DFT results

Task: estimate the one-shot HSE06 on r2SCAN+rVV10 orbitals and geometries result for a free-standing (100) film of 6 cation layers cut from monoclinic (P21/c) ZrO2 (with 1 HF taken up on each face per 28 Å² cell) (remark: not checked against measurements; sensitive to the arrangement of H; the k-mesh can miss a band edge).
Answer: electron affinity measured from the bulk E<sub>C</sub> to the mean of the two surface vacuum levels 3.65 eV

Task: estimate the one-shot HSE06 on r2SCAN+rVV10 orbitals and geometries result for a free-standing (101) slab of polar orthorhombic (Pca21) Hf<sub>0.5</sub>Zr<sub>0.5</sub>O<sub>2</sub> with 8 cation layers (polar axis c, Hf and Zr in alternate planes, with 3 × (O replaced by NH) on each face per 37 Å² cell) (remark: not checked against measurements; it may have no barrier to the lower form; sensitive to the arrangement of H; only metastable; the k-mesh can miss a band edge).
Answer: E<sub>ea</sub> relative to the bulk conduction-band edge (positively polarised face) 0.14 eV and electron affinity from the bulk CBM at the negative polar surface 1.98 eV

Q: What does one-shot HSE06 on r2SCAN+rVV10 orbitals and geometries give for a free-standing (111) slab of polar orthorhombic (Pca21) HfO<sub>2</sub> with 5 cation layers (polar axis c, at +1.5% biaxial strain, bare) (remark: not checked against measurements; the k-mesh can miss a band edge)?
A: The E<sub>ea</sub> relative to the bulk conduction-band edge (positively polarised face) is 1.06 eV and the electron affinity from the bulk CBM at the negative polar surface is 2.87 eV.